{"compound": "Au3In2", "space_group": "P-3m1", "system": "(10-11) surface, ending in Au over AuIn2", "method": "r2SCAN", "E_surf [J/m2]": 0.8}
{"compound": "LaPt2B2C", "space_group": "I4/mmm", "system": "(112) surface, top layer B, then LaPt2C", "method": "r2SCAN", "E_surf [J/m2]": 1.1}
{"compound": "Ti6NbZn5", "space_group": "Cmmm", "system": "(010) surface, top layer Ti2Zn2, then Ti2NbZn", "method": "r2SCAN", "E_surf [J/m2]": 1.8}
{"compound": "wolframite-type MgMoO4", "space_group": "P2/c", "system": "(001) surface, ending in O over O", "method": "r2SCAN", "E_surf [J/m2]": 1.0}
{"compound": "La2O2(SO4)", "space_group": "C2/c", "system": "(310) surface, top layer O, then 4 O", "method": "r2SCAN", "E_surf [J/m2]": 0.7}
{"compound": "Ta3As", "space_group": "C2/c", "system": "(100) surface, top layer Ta, then Ta and Ta", "method": "r2SCAN", "E_surf [J/m2]": 1.9}
{"compound": "YGa2", "space_group": "P6/mmm", "system": "(10-11) surface, top layer Ga, then Y", "method": "r2SCAN", "E_surf [J/m2]": 1.1}
{"compound": "β-BaB4O7", "system": "(001) surface, top layer 4 O, then BaB4O3", "method": "r2SCAN", "E_surf [J/m2]": 0.8}
{"compound": "MnFeGe", "space_group": "Pmmn", "system": "(100) surface, top layer a half-occupied layer of MnFeGe, then MnFeGe", "method": "r2SCAN", "E_surf [J/m2]": 1.5}
{"compound": "LiSr4B3N6", "space_group": "Im-3m", "system": "(100) surface, top layer a half-occupied layer of Sr, then N", "method": "r2SCAN", "remark": "The ionisation energy lies outside the usual range, so it may be wrong", "E_surf [J/m2]": 1.2}
{"compound": "CaCN2", "space_group": "R-3m", "system": "(01-12) surface, top layer N, then CaC", "method": "r2SCAN", "E_surf [J/m2]": 0.5}
{"compound": "HfCoSi", "space_group": "Pnma", "system": "(001) surface, ending in Hf over Si", "method": "r2SCAN", "E_surf [J/m2]": 2.9}
{"compound": "La2NiO4", "space_group": "Cmce", "system": "(001) surface, ending in half a plane of O over O", "method": "r2SCAN+U", "E_surf [J/m2]": 1.1}
{"compound": "CaCuO2", "space_group": "P4/mmm", "system": "(001) surface, top layer a half-occupied layer of Ca, then CuO2", "method": "r2SCAN", "remark": "The ionisation energy lies outside the usual range, so it may be wrong", "E_surf [J/m2]": 1.4}
{"compound": "MgCdSeS", "space_group": "R3m", "system": "(11-20) surface, ending in MgCdSeS over MgCdSeS", "method": "r2SCAN+rVV10", "E_surf [J/m2]": 0.6}
{"compound": "YPt2", "space_group": "Fd-3m", "system": "(110) surface, top layer a half-occupied layer of Pt, then YPt", "method": "r2SCAN", "E_surf [J/m2]": 1.5}
{"compound": "Zr3Rh7Si4", "space_group": "C2/m", "system": "(001) surface, top layer a half-occupied layer of Zr, then Rh", "method": "r2SCAN", "E_surf [J/m2]": 2.1}
{"compound": "CeRh2Ge2", "space_group": "I4/mmm", "system": "(103) surface, top layer Rh, then Ge", "method": "r2SCAN", "E_surf [J/m2]": 1.2}
{"compound": "ZrGe2O6", "space_group": "C2/c", "system": "(11-1) surface, ending in O over Ge", "method": "r2SCAN", "E_surf [J/m2]": 0.8}
{"compound": "ThBi2", "space_group": "P4/nmm", "system": "(100) surface, top layer ThBi2, then ThBi2", "method": "r2SCAN+rVV10", "E_surf [J/m2]": 1.1}
{"compound": "SrFe2(P2O7)2", "space_group": "P-1", "system": "(001) surface, top layer a half-occupied layer of SrFe, then O", "method": "r2SCAN+U", "E_surf [J/m2]": 1.0}
{"compound": "simple cubic Po", "system": "(110) surface, top layer Po, then Po", "method": "r2SCAN+rVV10", "E_surf [J/m2]": 0.4}
{"compound": "double perovskite La2CoFeO6", "space_group": "R-3", "system": "(10-11) surface, top layer a half-occupied layer of Co, then O", "method": "r2SCAN+U", "E_surf [J/m2]": 1.7}
{"compound": "SrCu3O4", "space_group": "P4/mmm", "system": "(100) surface, top layer a half-occupied layer of SrCu, then 2 O", "method": "r2SCAN", "E_surf [J/m2]": 1.2}